Calculated properties

With r²SCAN, we obtain for Ba4SnPbBi5 (Pm) a mean Sn–neighbor distance (3 nearest neighbors) of 3.010 angstrom and a mean Pb–neighbor distance (3 nearest neighbors) of 3.105 angstrom.